Simulation summary

trigonal VTi2Se3Te3 [P3m1] | DFT (PBE) | mean density of states in a window of roughly ±0.2 eV centred on EF 0.501 states/eV per atom | spin polarization near the Fermi level 28.73 % | maximum spin magnetic moment on a single atom 1.522 μ_B
InB2Sb2As [Imm2] | PET-OMat-S (machine-learned potential) | bulk modulus B0 75 GPa